According to r2SCAN, an aluminum dopant on a hafnium site paired with copper at an interstitial site (Al_Hf–Cu_i) in monoclinic hafnium dioxide (P2_1/c) (charge +2, atom: O with 1 Cu at 1.81 Å, 1 Al at 2.19 Å and 2 Hf at 2.26 to 2.28 Å, 1.8 Å from the defect) has a Bader charge of O (ground state) of -1.19 e and a change in the Bader charge of O (from the perfect crystal) of 0.11 e.